Pb2CdO2I2 [C2/m], sheet, 2 layers
functional: hybrid DFT (HSE06)
ionization potential (IP): 6.12 eV

In$_{2}$GaP$_{3}$ [Pmm2], neutral point defect V$_\text{Ga}$, 24-atom supercell
functional: WC
theoretical energy gap between occupied and unoccupied states: 0.000 eV